Simulation summary

Crystal	Space group	Case	Theory	Remark	Result
F3NSr3	#11	-	DFT (r2SCAN)	-	volume 18.6 Å³ per atom
H4LaLu	#123	m/n superlattice, m = 1, n = 1	DFT (r2SCAN)	-	density 6.982 g/cm³; mean distance to the nearest neighbour 2.237 Å; lattice constant a 3.705 Å; lattice constant c 5.510 Å; mean distance from La to its 8 nearest neighbours 2.428 Å; mean distance from Lu to its 8 nearest neighbours 2.199 Å
germanium-II	-	-	hybrid DFT (HSE06)	-	density of states within about 0.4 eV of the Fermi level 0.343 states/eV per atom; highest zone-centre vibration of the computed cell 173.2 cm⁻¹
GeTaW	#129	-	WC	-	density of states within about 0.2 eV of the Fermi level 0.682 states/eV per atom
Br6CdLi2Sn	#146	under biaxial strain of +0.75% in the (10-10) plane	hybrid DFT (HSE06)	without LO-TO splitting	highest zone-center phonon 216 cm⁻¹
PdSi2Zr6	#189	-	WC	-	density of states within about 0.2 eV of the Fermi level 1.038 states/eV per atom
CuGaHf2	#225	-	r²SCAN+SOC	doubtful: it includes the strain energy of another functional's geometry	formation energy -0.30 eV per atom
Ba2Hg	#139	-	rev-vdW-DF2	-	density of states within about 0.2 eV of the Fermi level 0.971 states/eV per atom; mean Fermi velocity 4.338 10⁵ m/s
AlGaP2	#156	+2% uniaxial deformation along [11-20]	DFT (r2SCAN)	-	energy relative to the unstrained cell 3.489 meV/atom; uniaxial stress, positive in tension 2.773 GPa
FeB-type titanium monosilicide	#62	-	r²SCAN+D3(BJ)	-	density of states within about 0.2 eV of the Fermi level 0.267 states/eV per atom
Mg5SSe4	#71	+1.2% uniaxial deformation along [010]	DFT (r2SCAN)	without LO-TO splitting	highest zone-center phonon 324 cm⁻¹
AsMnOSc	#129	under biaxial strain of +1% in the (001) plane	rVV10	-	volume 14.7 Å³ per atom